DFT results

| Formula | Symmetry | System | Functional | Remark | Result |
|---|---|---|---|---|---|
| single In atom adsorbed on Os(0001) | - | - | GGA-PBEsol | the same calculation in r2SCAN+rVV10 missed its lab check on barriers | surface migration energy by the hopping mechanism, easiest direction 0.091 eV |
| ordered Hf0.5Zr0.5O2 | Pc | substitutional Si impurity at the Hf site complexed with a substitutional Sr impurity at the Hf site (Si_Hf–Sr_Hf), polar orthorhombic phase, Hf and Zr in alternate (001) planes, charge -1, spin 1/2, about C1 symmetry, nucleus: O with 1 O at 2.07 Å, 1 Hf at 2.14 Å and 2 Zr at 2.15 to 2.27 Å, with the most spin | HSE | this charge is never the stable one | p contribution to the site's PAW-sphere spin magnetisation 0.507 electrons |
| product complex for the gas-phase ligand-exchange reaction SiH2I2 + Al(C2H5)3 → SiH2ICH2CH3 + Al(C2H5)2I | - | singlet | ωB97X-D3(BJ) | - | relative entropy at 298 K and 1 bar (vs. separated reactants) -180.9 J/(mol K); d(I–Al) of the additional bond between the reactants 2.81 Å; I–Al Mayer BO (additional inter-reactant bond) 0.42; Hirshfeld charge of the first reactant fragment 0.06 e |
| hydroxylated α-cristobalite SiO2(101) (single silanols, 4.9 OH/nm²) | - | band of the O-H stretch of hydrogen-bonded OH bonded to Mo (one mode per cell) at the reacting site after the step O-MoCl3(OH)* + H2O → O-MoCl2(OH)2* + HCl (earlier: MoCl5 binds at O-H and loses Cl as HCl, then H2O replaces the grafted group's Cl with OH, releasing HCl), 1.6 nm² cell | GGA-PBEsol | not checked against measurements; the product may have lower forms | IR intensity per cell with the field normal to the surface 200 km/mol |
| Al1 N1 | - | substitutional Si impurity at the Al site complexed with an Al vacancy defect (Si_Al–Vac_Al), charge -1, spin 1/2, about C1 symmetry, nucleus: Al with 4 N at 1.87 to 1.90 Å, 1.87 Å from the atom with the most spin, the lower in isotropic coupling's size of 2 such | r2SCAN on HSE06 geometries | the isotropic part lacks core polarization | isotropic ²⁷Al HFCC -28.1 MHz; b(²⁷Al) = (A∥ − A_iso)/2 1.04 MHz |
| reaction HI* → H* + I* on Ru(0001) precovered with 1.9 (MeCp) per nm² | - | 1.59 nm² cell | optB88-vdW//rev-vdW-DF2 | the same calculation in rev-vdW-DF2 missed its lab check on clean surfaces' barriers | Ea from the adsorbed reactant 0.21 eV; reverse barrier height, Eb,rev, from products at infinite separation on the surface 2.56 eV |
| MgCl2 on PtS2 (antiparallel heterobilayer, AbC BaC stacking) | - | sites lettered from the bottom, anions in capitals, strained to a common lattice | rev-vdW-DF2 | not checked against measurements | valence band maximum with respect to the top-surface vacuum level -6.393 eV; conduction band minimum relative to the top vacuum level -4.674 eV |
| OH⁻-induced splitting of Sc(OH)F(H2O)-NHSc(OH)2(H2O) (ScN model cluster) at its Sc–N bond under aqueous conditions | - | 3 further explicit waters, etchant at 1 mol/L, hydrolysis | ωB97M-V/SMD//B3LYP-D4 | this method missed its lab check; includes the metal's uptake of water; the metal may hold too few waters; forms with a further bridge, which can be much lower, were left out | electronic energy of the reactant complex relative to the isolated reactants -187.6 kJ mol⁻¹; electronic energy of the transition state relative to the separated reactants (Sc-N breaks and H transfer) -136.5 kJ/mol; product complex (PC) electronic energy relative to infinitely separated reactants -236.2 kJ mol⁻¹ |
| monoclinic Ga2O3 | - | substitutional Bi impurity at the Ga site (Bi_Ga), charge +1, spin 1/2, on the Ga site with 6 O at a mean 2.00 Å, about Cs symmetry, nucleus: O with 2 Ga at 1.86 to 1.97 Å and 1 Bi at 2.14 Å, 2.14 Å from the atom with the most spin, mean of 2 alike | r2SCAN on HSE06 geometries | in a test radical the isotropic part was over 25% off the all-electron value | isotropic ¹⁷O HFCC -70.2 MHz; ¹⁷O dipolar hyperfine coupling T (A∥ = a_iso + 2T) -25.5 MHz |
| Hf at the Σ5 (001) twist GB in bcc Mo | - | substituting for Mo 3.4 Å from the boundary plane, one solute atom per 0.99 nm² | r²SCAN | this method missed its lab check | E_seg relative to a substitutional site in bulk Mo (negative if bound) 0.13 eV |
| amorphous In-Ga-Zn oxide (In:Ga:Zn = 2:3:1) | - | O atom (neighbours Ga at 1.80 Å (which has 5 O), In at 2.04 Å (6 O), Zn at 2.13 Å (6 O)), defect-free, quenched sample 1, 1 eV broadening, energy scale calibrated to ZnO's measured peak | r2SCAN with half a core hole | not checked against measurements; a learned potential made the glass | absolute height of the 1st of 4 peaks in the oxygen K-edge absorption spectrum 1.02 Mb; cross section at the 2nd of 4 maxima in the O K-edge NEXAFS 0.98 Mb; absolute height of the 3rd of 4 oxygen K-edge absorption peaks 0.93 Mb; σ_abs at the 4th of 4 O K-edge maxima 0.48 Mb |
| substitutional magnesium impurity on a host site 4.5 Å below the stepped (211) face of rhodium | - | - | rev-vdW-DF2 | this method missed its lab check on pure metals | substitutional formation energy E_form (Mg supplied by solid magnesium, Rh removed to solid rhodium) -0.59 eV |
| third intermediate (INT3) in the aqueous HF cleavage of the Si-N bond of SiF3-N(SiH3)2, a silicon nitride cluster model | - | 2 further explicit waters, etchant at 1 mol/L, associative path; at this point: adduct | ωB97M-V/SMD//B3LYP-D4 | - | Wiberg bond index of the Si–N bond to the leaving group 0.41; IAO atomic charge at the Si centre 1.98 e; q_IAO(leaving N) -1.09 e; Wiberg index of the Si–O bond just formed 0.41 |
| protolysis of Nb(N(CH3)2)5 by H2O2 in the gas phase, giving Nb(N(CH3)2)4(OOH) and HN(CH3)2 | - | - | ωB97X-D3(BJ) | - | activation entropy at 298 K and 1 bar relative to the separated reactants on the singlet surface -184.9 J/(mol K); ZPVE term in the enthalpy barrier for the singlet channel with respect to infinitely separated reactants 1.5 kJ mol⁻¹ |
| solid Y(C9H15O2)3(bipy) (C9H15O2 has SMILES CC(C)C(=O)C=C([O-])C(C)C) | - | molecular crystal, space group P-1, 4 formula units per primitive cell, hypothetical packing copied from the Er analogue | PBE0-D4//rev-vdW-DF2 | the same calculation in rev-vdW-DF2 missed its lab check on differences between like compounds | E_sub (no ZPE or thermal corrections) 164.6 kJ mol⁻¹; heat of sublimation at 298 K (approximated as static energy − 2RT) 159.7 kJ mol⁻¹; static sublimation energy (D4 dispersion term only) 199.5 kJ mol⁻¹ |
| clean (110) surface of InP | - | etch step CF3I(g) → CF3 (on 1 In) + I (on 1 P) (CF3I breaking its C-I bond), 1.47 nm² cell | r2SCAN+rVV10 | - | interatomic I-C distance in the activated complex (bond cleaved by the reaction) 2.79 Å; lower limit of the imaginary vibrational frequency at the transition state 151 cm⁻¹ |
| InGaZnO4 | P2/m | N on O's site next to W on In's site, Ga and Zn ordered in rows, charge +1, spin 1/2, on the In site with 6 O at a mean 2.19 Å and the O site with 1 Ga and 3 In at a mean 2.15 Å, about Cs symmetry, nucleus: Ga with 4 O at 1.88 to 2.08 Å and 1 N at 2.04 Å, 3.48 Å from the atom with the most spin | r2SCAN on HSE06 geometries | sensitive to the k-mesh | CQ(⁶⁹Ga) 8.94 MHz; Voronoi spin population of the atom -0.001 electrons |
| one Se atom on free-standing graphene with a single C vacancy whose 3 rim atoms are replaced by N | - | at the transition state for passing through | r2SCAN+rVV10 | bonds of the sheet break open | membrane deformation energy 5.79 eV; total spin moment Ms 1 μB |
| hydroxylated monoclinic ZrO2 (-111) facet with 4.5 μ-OH groups per nm² | - | surface O atom (bonded to 3 Zr, and to Ti of the adsorbate; 0.7 Å below the adsorbate-free surface's top heavy atom) beside intact adsorbed TiCl4, coverage 0.75 per nm² | r2SCAN+rVV10 | a bond of the surface opens | distance from O to its nearest bonded Zr neighbour 2.26 Å; O-Zr bond length (max) 2.52 Å; d(O–Ti_ads) 1.94 Å |
| [Cr(C3H2O4)2(H2O)2]⁻ anion in water | - | octahedral, quartet, ligand bound by 4 carboxyl O; ligand, in any protonation state: malonate | B3LYP-D4/C-PCM with no outer waters | - | length of the O–H bond to the most positive H atom 0.972 Å; zero-point vibrational energy 421.2 kJ mol⁻¹; CN(Cr) 6 |
| hexagonal La2O3 | P-3m1 | Ge on La's site, charge 0, spin 1/2, about C3v symmetry, nucleus: Ge with 4 O at 1.89 to 1.93 Å, part of the defect and with the most spin | HSE | this charge is never the stable one | germanium-73 quadrupole coupling constant (QCC) 23.1 MHz; η 0.00; Voronoi spin population of the atom 0.436 electrons; l = 0 projected spin population in the atom's PAW sphere 0.196 electrons; p contribution to the site's PAW-sphere spin magnetisation 0.084 electrons; d-orbital spin population in the atom's PAW sphere 0.009 electrons |
| WOF4 adsorbed on Si-terminated tetragonal WSi2(112) precovered with 14.5 F per nm² | - | 1.24 nm² cell | RPBE//rev-vdW-DF2 | the same calculation in rev-vdW-DF2 missed its lab check on clean surfaces; the surface itself rearranges; the layer has a lower arrangement that the search missed; may include a further rebuilding of the surface; it binds differently on the clean surface | E_ads − E_ads(clean surface), positive if weaker 0.18 eV |
| aqueous ScCl2(H2O)-OSc(OH)2(H2O) + H3PO4 reaction (Sc–O cleavage, Sc2O3 cluster model) | - | 3 further explicit waters, etchant at 1 mol/L, a path on which the metal first binds the new group | r2SCAN-D4/SMD//B3LYP-D4 | this method missed its lab check; the metal has fewer neighbors than in many solids, so may react far more easily than its film; the metal may hold too few waters; ωB97M-V's barriers on metals are below measured ones; forms with a further bridge, which can be much lower, were left out | ΔG‡ at 25 °C (maximum rise in G from the reactants or any prior minimum) 37.1 kJ mol⁻¹; log₁₀(k_TST/s⁻¹) per bond (25 °C, [etchant] = 1 M) 6.3 |
| clean (10-10) surface of GaN | - | surface Ga atom (bonded to 3 N, and to F of the adsorbate; 0.1 Å below the adsorbate-free surface's top heavy atom; Ga-N 1.83 to 1.93 Å, Ga-adsorbate F 2.04 Å) beside intact adsorbed SiF4, coverage 1.01 per nm² | r2SCAN ΔSCF on r2SCAN+rVV10 geometries | its lab check passed, but had no case like this; partly dissociated, with a bond stretched by over 18%; its calibration, in a metal, may not carry over | Ga 2p3/2 binding energy (referenced to the vacuum level of the adsorbate-free surface, calibrated to one measured line) 1122.16 eV |